HSE06 run on N_O defect near the interface between amorphous HfO₂ and the amorphous InGaZn₄O₇ beneath it, 0.7 Å from interface 2 in a-HfO₂, coordinated by 3 Hf (remark: one site in one model; the defect moves or rebonds away from this site; not converged with the cell's size; its depth differs with its charge; this method missed its lab check) finished: +4/-1 CTL referenced to the VBM of amorphous InGaZn₄O₇ = 2.32 eV, (+4/-1) charge transition level below the CBM of amorphous InGaZn₄O₇ = 0.15 eV, +4/-1 CTL referenced to the VBM of amorphous HfO₂ = 2.32 eV, (+4/-1) charge transition level below the CBM of amorphous HfO₂ = 3.24 eV